Computed values

| compound | system | theory | remark | result |
|---|---|---|---|---|
| InGaZnO4 in the amorphous state | Zn atom (bonded to 5 O; 3.44 Å from the defect) at interstitial H (charge -1; as H on metal; nearest metals Zn at 1.7 Å, Ga at 1.9 Å, In at 3.0 Å, In at 3.3 Å and Zn at 3.4 Å) | r²SCAN | such values missed their lab check; a learned potential made the glass; usually not the lowest form at this charge | ⁶⁷Zn NQCC (C_Q) 21.3 MHz; asymmetry parameter η of the electric field gradient tensor 0.84 |
| standard-density a-SiO2 network prepared by the bond-switch technique | one H2O molecule, at the minimum-energy site of one simulation cell, centre 2.62 Å from the closest atom of the guest-free glass, closest contact H···O = 2.00 Å | r2SCAN+rVV10 | not checked against measurements; the glass is a bond-switching model | dissolution energy (referenced to the free gas, negative if favorable) -0.56 eV; zero-point energy correction to the solution energy 0.09 eV |